First-principles data

Q: What does PBEsol give for the (100) facet of ordered Si0.5Ge0.5O2 in Cmmm, No. 65 (9.2 Å film)?
A: The ionization potential (IP) is 7.83 eV.

Q: What does PBE give for the (110) surface of zinc-blende AlP in F-43m (11.7 Å film)?
A: The ionization potential (IP) is 5.73 eV.